Computed values

Within PBE, tetragonal TiWAl$_6$ (P4/mmm) is found to have an electronic density of states near the Fermi level (within about 0.2 eV) of 0.349 states/eV per atom, a Voigt–Reuss–Hill shear modulus of 92.87 GPa, a Hill-averaged Young's modulus of 223.5 GPa, a second-order elastic constant C$_{11}$ of 214.4 GPa, a second-order elastic constant C$_{12}$ of 113.3 GPa and a second-order elastic constant C$_{13}$ of 52.89 GPa.